First-principles data

(benzene)(1,3-cyclohexadiene)ruthenium adsorbed on a full inhibitor layer of bis(dimethylamino)dimethylsilane (bound by SiMe2(NMe2)2 + H* → SiC4H12N* + C2H7N; 0.7 per nm²) on SiOCH model surface of methylated a-SiO2 (2.8 Si-CH3/nm², 1.4 OH/nm²) (simulation cell cross-section 1.45 nm²) was studied in rev-vdW-DF2//r2SCAN+rVV10 (remark: not checked against measurements; one patch of a glass that a learned potential made; the slab may have a lower form), where its molecular adsorption energy (negative if bound) equals -0.61 eV.

polar orthorhombic (Pca21) ZrO2 with Si on 3.12% of the cation sites (stress-free, one quasi-random Zr31SiO64 cell, uniform polarization reversal with the polar and spacer layers swapping roles) was studied in r2SCAN+rVV10 (remark: not checked against measurements), where its switching barrier equals 17.5 meV per formula unit, its energy of the reversed state relative to the start, with the dopants left in place equals 0.1 meV per formula unit and its spontaneous polarization (half the charge switched along c) equals 47.5 μC/cm².

cyclo-CH2CHCHCHCHCH adsorbed on Co(0001) was studied in rev-vdW-DF2, where its net Bader charge on the adsorbate equals -0.48 e, its work function change on adsorption (one adsorbate per 0.85 nm²) equals -1.10 eV and its highest harmonic wavenumber of the adsorbate equals 3047 cm-1.

Within PBEsol ΔSCF on r2SCAN+rVV10 geometries, a surface Hf atom (bonded to 5 O, and to F of the adsorbate; 1.3 Å below the adsorbate-free surface's top heavy atom) beside reacted F2 (split into 2 × F (on Hf)) on amorphous HfO2 surface at a coverage of 6.7 OH per nm² (adsorbed at an areal density of 0.84/nm²) (remark: its lab check passed, but had no case like this; one small patch, and a learned potential made the glass; other products may be lower; less sure for a transition metal in a compound) is found to have a core-level Hf 4f7/2 binding-energy shift (relative to the substrate's own line) of 0.81 eV.

the gas-phase dissociative ionization e⁻ + IrCp(NMe3) → Ir(NMe3)⁺ (rearranged) + Cp + 2 e⁻ was studied in PBE0-D3(BJ)//ωB97X-D3(BJ) (remark: not checked against measurements), where its thermochemical threshold energy at 0 K equals 9.31 eV.

Within ωB97M-V//ωB97X-D3(BJ), the gas-phase dissociation GeH2MeCl⁺ → GeHMeCl⁺ + H (remark: not checked against measurements) is found to have a dissociation energy at 0 K of 0.67 eV.

Within r2SCAN, an O atom (bonded to 1 In, 1 Ga and 2 Zn; 3.35 Å from the defect) at interstitial H (charge -1; as a hydroxyl; nearest metals Ga at 2.2 Å, In at 2.6 Å, In at 2.6 Å, Zn at 2.9 Å and In at 3.4 Å) in melt-quenched amorphous InGaZnO4 (quench rate 270 K/ps) (remark: not checked against measurements; a learned potential made the glass; it may ionize in a larger cell; metals trap two of the electrons, and in HSE06 such forms are almost never as stable as charge +1; without the cell's charged background, about 0.2 eV higher per unit of positive charge; with the core hole its sign may differ) is found to have an initial-state O 1s binding-energy shift (relative to its element's mean in the defect-free film) of 0.25 eV and an initial-state O 1s binding-energy shift (relative to the same atom without the defect) of 0.04 eV.

Within r2SCAN+rVV10, the reaction BCl* → B* + Cl* (decomposition of an adsorbed fragment; the group's Cl moves to a surface Si atom that is bonded to its site) bridging neighbouring atoms of two dimers in one row (Si and Si) on otherwise clean Si(001)-(2×1) surface (periodic surface cell, 2.36 nm²) (remark: a state with two lone dangling bonds may have a lower, spin-polarized form; the surface rearranged as it relaxed) is found to have a zero-point correction to the reaction energy of -0.01 eV.

the SiH4/MoSi2(112) adsorption system (tetragonal phase, Si-terminated, 16.9 Si/nm² preadsorbed) (cell cross-section 1.24 nm^2) was studied in optB88-vdW//rev-vdW-DF2 (remark: the same calculation in rev-vdW-DF2 missed its lab check on clean surfaces; the surface itself rearranges; the layer rearranges into a lower form than its reference; the layer has a lower arrangement that the search missed), where its adsorption energy (negative if bound) equals -0.33 eV and its change in adsorption energy from the clean surface (positive if weaker) equals -0.06 eV.

the reaction [Ca(NH3)(H2O)7]²⁺ ⇌ [Ca(NH3)(OH)(H2O)4]⁺ + 2 H2O + H⁺ in aqueous solution was studied in PBE0-D3(BJ)/SMD//B3LYP-D4 with no outer waters and a literature proton hydration energy (remark: the same calculation in ωB97M-V/SMD missed its lab check; the method's mean absolute error on like measurements is 4.1 log units), where its pKa at 25 °C equals 14.7.

A freestanding NW (wire axis ∥ [110], D = 1.98 nm) of Al [#225] (55-atom repeat unit) was studied in PBEsol on rescaled r2SCAN geometries, where its density of states at the Fermi level equals 0.491 states/(eV atom).

An ordered alloy with In on 1 of 8 Al sites in AlN [P63mc] (wurtzite structure, neutral Al7InN8 cell of symmetry P3m1, in shear on (10-10) along [-12-10], other stresses relaxed) was studied in r2SCAN, where its strain normal to the plane (at 21% shear strain) equals 2.7 %, its strain normal to the plane (at 22.3% shear strain) equals 3.0 %, its strain normal to the plane (at 24.5% shear strain) equals 3.4 % and its strain normal to the plane (at 28% shear strain) equals 3.8 %.

Within r2SCAN+rVV10, wurtzite AlN with In on 8.33% of the cation sites ((0001) film at +3% biaxial strain, one quasi-random Al44In4N48 cell, uniform polarization reversal through the layered hexagonal structure) (remark: not checked against measurements) is found to have a switching barrier of 258.9 meV per formula unit, an energy of the reversed state relative to the start, with the dopants left in place of 0.1 meV per formula unit and a spontaneous polarization (half the charge switched along c) of 118.8 μC/cm².

A Zn atom (in C2H5Zn; bonded to C, and to 3 Mo of the surface) of the adsorbed product of the step ZnEt2 → ZnEt* + Et* on clean Mo(110) (adsorbed at an areal density of 0.89/nm²) was studied in PBEsol ΔSCF on r2SCAN+rVV10 geometries (remark: not checked against measurements; the product may have lower forms), where its core-level Zn 2p3/2 binding-energy shift (relative to Zn bonded to 2 C in gaseous ZnEt2, after adding the adsorbate-free surface's work function) equals -2.64 eV.

BaPtSn3 [I4mm] (r2SCAN structure) was studied in r2SCAN, where its product ρλ of resistivity and mean free path (constant mean free path, along a) equals 19.6 ×10⁻¹⁶ Ω m², its product ρλ of resistivity and mean free path (constant mean free path, along c) equals 25.8 ×10⁻¹⁶ Ω m² and its product ρλ of resistivity and mean free path (constant mean free path, from the conductivity's mean over directions) equals 21.3 ×10⁻¹⁶ Ω m².

Within r2SCAN on r2SCAN+rVV10 geometries, a surface O atom (bonded to 3 Ti; 0.1 Å below the adsorbate-free surface's top heavy atom) beside reacted 1,3-dimethylimidazol-2-ylidene (turned into C5H9N2 (with H from the slab, with no bond to the surface)) on (111) surface of TiN with a full oxygen overlayer where the next nitrogen layer would lie and hydrogen on every third oxygen atom (adsorbed at an areal density of 1.08/nm²) (remark: an idealized termination; other products may be lower) is found to have a Bader charge of O (ground state) of -1.23 e.